Computed values

Formula	System	Method	Remark	Distance from the attacked Zn to the leaving O [Å]	Distance from the attacked Zn to the molecule's attacking H [Å]	Distance from the molecule's attacking H to the transferred H [Å]	Distance from the leaving O to the transferred H [Å]
non-crystalline InGaZnO₄	reaction Zn-O + H2 → Zn-H + H-O of one molecule with one Zn-O bond, at one 2.05 Å bond picked as typical, with the attacked Zn bonded to 5 O, and the leaving O to 2 In and 2 Zn at angles of 94°, 101° and 118° to the bond, with the molecule beside it, before it reacts	r2SCAN+rVV10	a learned potential made the glass	2.09	2.69	0.75	2.38